diamond cubic Si (Fd-3m), interstitial C next to interstitial O, charge 0, Cs symmetry, local vibrational mode: the highest of 5 by PBEsol at r2SCAN's lattice => ω_harm (64-site cell, 1 k-point) 1104 1/cm
α-cristobalite SiO2(101) with 4.9 NH2 per nm², band of the symmetric C-H stretch of CH3 bonded to C (3 modes per cell) at the reacting site after the step N-H* + Hf(NEtMe)4 → N-Hf(NEtMe)3* + HNEtMe, 1.6 nm² cell by rev-vdW-DF2 (remark: such values missed their lab check in r2SCAN+rVV10; one of several forms of this termination; the product may have lower forms) => intensity-weighted mean harmonic frequency 2927 1/cm
(0001) surface of β-Si3N4 bearing 6.0 NH2 and 6.0 NH per square nanometer, band of the antisymmetric Si-N stretch of NH bonded to two Si (one mode per cell) at the reacting site after the step N-H* + SiH2I2 → N-SiH2I* + HI, 1.5 nm² cell by PBEsol (remark: such values missed their lab check in r2SCAN+rVV10; the product may have lower forms) => harmonic frequency ω 970 1/cm
hafnon (HfSiO4), complex formed by an O-site vacancy and an interstitial H atom (V(O)–H(i)), charge -3, C1 symmetry, local vibrational mode: the 2nd highest of 2 by RPBE at r2SCAN's lattice => harmonic frequency ω 1309 1/cm